First-principles data

compound, system, method, remark, result
β-Si3N4(0001) bearing 6.0 NH2 groups and 6.0 NH groups per nm², "reaction N-H* + Fe(iPr-amd)2 → N-Fe(iPr-amd)* + HiPr-amd (first ligand exchange; iPr-amd = N,N'-diisopropylacetamidinato), lateral cell area of 1.50 nm²", transition-state theory on rev-vdW-DF2//r2SCAN+rVV10, r2SCAN+rVV10 missed its lab check on barriers; the products lie above the transition state, "log10 of the rate constant of crossing the barrier in s⁻¹ (from the adsorbed state, 100 °C) 3.2; log10 of the rate constant of crossing the barrier in s⁻¹ (from the adsorbed state, 200 °C) 5.2; log10 of the rate constant of crossing the barrier in s⁻¹ (from the adsorbed state, 300 °C) 6.5; log10 of the rate constant of crossing the barrier in s⁻¹ (from the adsorbed state, 400 °C) 7.4"
otherwise H-saturated Ge(001)(2×1), "reaction Si2H5* + H* → SiH2* + SiH4(g) (elimination from an adsorbed fragment; the group's SiH3 leaves with the other site's H, and its Si atom bonds to that site) at neighbouring atoms of two dimers in one row (Ge-Si2H5 and Ge-H), lateral cell area of 2.56 nm²", transition-state theory on HSE06-D3(BJ)//r2SCAN+rVV10 with a CCSD(T) cluster correction, not checked against measurements; a lower path may exist, log10 of the rate constant of crossing the barrier in s⁻¹ (300 °C) -8.9; log10 of the rate constant of crossing the barrier in s⁻¹ (400 °C) -5.5; log10 of the rate constant of crossing the barrier in s⁻¹ (500 °C) -3.0
α-cristobalite SiO2(101) with 2.4 OSiMe3 and 2.4 OH per nm², "etch step (*O)Si(CH3)3 + HF(g) + MeOH(g) → (*O)SiF(CH3)2 + CH3OH(g) + CH4(g) (HF replacing CH3, with MeOH as the proton's relay), 1.63 nm² cell", transition-state theory on rev-vdW-DF2//r2SCAN+rVV10, r2SCAN+rVV10 missed its lab check on barriers, "log10 of the rate constant of crossing the barrier in s⁻¹ (from the adsorbed state, 25 °C) -23.6; log10 of the rate constant of crossing the barrier in s⁻¹ (from the adsorbed state, 250 °C) -8.4; log10 of the rate constant of crossing the barrier in s⁻¹ (from the adsorbed state, 600 °C) -0.2"
bare 4H-SiC(11-20), "etch step CF3I(g) → CF2 (near the surface, with no covalent bond to it) + F (on 1 Si) + I (on 1 C and 1 Si) (CF3I breaking its C-I bond), 1.07 nm² cell", transition-state theory on rev-vdW-DF2//r2SCAN+rVV10, not checked against measurements, "log10 of the rate constant of crossing the barrier in s⁻¹ (from the adsorbed state, 25 °C) 7.7; log10 of the rate constant of crossing the barrier in s⁻¹ (from the adsorbed state, 250 °C) 9.6; log10 of the rate constant of crossing the barrier in s⁻¹ (from the adsorbed state, 600 °C) 10.7"
Re(0001) with 3.8 O/nm² on the terrace, "etch step *ReO2 + *O → ReO3(g) (the Re is an adatom, and takes O from the terrace), A = 1.05 nm² per surface cell", transition-state theory on r2SCAN+rVV10, not checked against measurements; a higher saddle may lie on the way; the products lie above the transition state, log10 of the rate constant of crossing the barrier in s⁻¹ (25 °C) -5.0; log10 of the rate constant of crossing the barrier in s⁻¹ (250 °C) 2.8; log10 of the rate constant of crossing the barrier in s⁻¹ (600 °C) 6.9
α-AlF3(01-12) with one added AlF3 unit, "ligand transfer F* + TiCl4 → Cl* + TiFCl3, which hands Cl to the added Al atom (originally bonded to 5 F; already with 2 Cl in place of as many F), 1.92 nm² cell", transition-state theory on ωB97M-V//r2SCAN+rVV10, r2SCAN+rVV10 missed its lab check on barriers; a higher saddle may lie on the way; a lower path may exist; other bonds change too; the barrier may be largely the molecule's release from another site; the products lie above the transition state, "log10 of the rate constant of crossing the barrier in s⁻¹ (from the adsorbed state, 150 °C) 3.4; log10 of the rate constant of crossing the barrier in s⁻¹ (from the adsorbed state, 250 °C) 5.3; log10 of the rate constant of crossing the barrier in s⁻¹ (from the adsorbed state, 350 °C) 6.6"
otherwise H-covered Si(001)-2×1, "reaction Ga(CH3)2* + H* → GaCH3* + CH4(g) (elimination from an adsorbed fragment; the group's CH3 leaves with the other site's H, and its Ga atom bonds to that site) at neighbouring atoms of two dimers in one row (Si-Ga(CH3)2 and Si-H), 2.36 nm² cell", transition-state theory on r2SCAN+rVV10, not checked against measurements, log10 of the rate constant of crossing the barrier in s⁻¹ (400 °C) -1.2; log10 of the rate constant of crossing the barrier in s⁻¹ (600 °C) 1.9; log10 of the rate constant of crossing the barrier in s⁻¹ (800 °C) 3.9; log10 of the rate constant of crossing the barrier in s⁻¹ (1000 °C) 5.2
pristine α-Al2O3(0001), "ligand transfer O* + Hacnac → O-H* + acnac* (acnac = 4-iminopent-2-en-2-olate), which hands acnac to a top Al atom (originally bonded to 3 O), A = 1.37 nm² per surface cell", transition-state theory on r2SCAN+rVV10, not checked against measurements, "log10 of the rate constant of crossing the barrier in s⁻¹ (from the adsorbed state, 150 °C) 9.6; log10 of the rate constant of crossing the barrier in s⁻¹ (from the adsorbed state, 250 °C) 10.2; log10 of the rate constant of crossing the barrier in s⁻¹ (from the adsorbed state, 350 °C) 10.7"